Calculated properties

monoclinic ZrO2 (P21/c), neutral H interstitial, 24-atom cell, Zr-rich by optB88-vdW (remark: doubtful: it includes the strain energy of another functional's geometry) → E_form 2.12 eV
rocksalt BaTe(110) surface, 7.5 Å film by PBE+D3 → specific surface energy 0.71 J/m²